Simulation summary

Task: estimate the a dielectric-dependent hybrid + SOC result for the PbTiO₃/AgNbO₃ heterojunction, (001) orientation, at the in-plane lattice constant of AgNbO₃ (remark: this method failed a lab check: barrier for electrons).
Answer: CBO (second layer relative to the first layer) -0.454 eV